With HSE, we obtain for Mg3Zn2O5 (magnesium zinc oxide) in I4/mmm (at 3 GPa) a calculated band gap of 4.11 eV. With HSE, we obtain for ScRhAu2 in P4/mmm a calculated band gap of 0.00 eV. Calculations on InAlN2 (indium aluminum nitride) in P-4m2 with GW (G0W0 from PBE) yield a calculated band gap of 2.09 eV. In the lab, Al0.5In0.5N (alloy, wurtzite, P63mc) shows an optical gap of 2.56 eV (film, sputtered on sapphire, degenerate n-type 10^20-10^21 cm-3, Burstein-Moss shifted). With r²SCAN, we obtain for anatase HfO2 (at 3 GPa) a calculated band gap of 5.07 eV. Experiment gives HfO2 (amorphous) at ambient pressure a band gap of 5.7 eV (electron energy loss spectroscopy).